Formula	Space group	System	Theory	Remark	Result
Zr5B4	R-3m, rhombohedral	-	DFT-r2SCAN	-	cell volume per atom 16 Å³ per atom
C10H6Br2AgI4N2	P-1, triclinic	-	DFT-r2SCAN	doubtful: it includes the strain energy of another functional's geometry	ΔE_f 0.0 eV/atom
Sr5Bi2OSe	P4/mmm, tetragonal	-	DFT-HSE06	-	computed band gap E_g 1.4 eV
Mg2Ge5ZnO8	P4mm, tetragonal	-	r²SCAN+rVV10	-	strong-absorption edge at α = 10 × 10⁴ cm⁻¹ 3.053 eV; spectral reflectance at 589 nm 20.73 %; n(589 nm) 2.666; n(193 nm) 1.714; extinction coefficient at 193 nm 1.187
Ir4Al5	P-1, triclinic	constrained to the Ag4Al5 lattice	BEEF-vdW	-	density of states N(E) averaged over approximately E_F ± 0.2 eV 0.769 states/eV per atom
Fe5Zn	Cmmm, orthorhombic	-	DFT-HSE06	doubtful	cell volume per atom 13 Å³ per atom
MgZn3Cd6S2Te8	P1, triclinic	-	MACE-MPA-0 (machine-learned potential)	-	cell volume per atom 32 Å³ per atom
BaNi2Si	Pmmn	-	MACE-MPA-0 (machine-learned potential)	without LO-TO splitting	top zone-centre optical mode 358 cm⁻¹
Sc3CoRh2Pt6	C2/m, monoclinic	-1.2% (001) biaxial strain	DFT-r2SCAN	-	a 9.548 Å; b-axis lattice constant 5.510 Å; cell parameter along the c axis 6.878 Å; density 14.41 g/cm3; mean distance to the closest neighbouring atom 2.747 Å; minimum first-shell distance around Rh 2.744 Å
In2Al2BP5	Cm	-1.2% biaxial strain in the (010) plane	DFT-PBEsol	-	computed band gap E_g 0.5 eV
Li2Ba2BiSb	Imma, orthorhombic	-2% (001) biaxial strain	MACE-MPA-0 (machine-learned potential)	-	strain energy 5.048 meV atom⁻¹; direction-averaged in-plane stress σ_ip (positive for tension) -1.282 GPa
Ga7P2N2Sb3	R3m, rhombohedral	-	DFT-PBEsol	-	computed band gap E_g 0.0 eV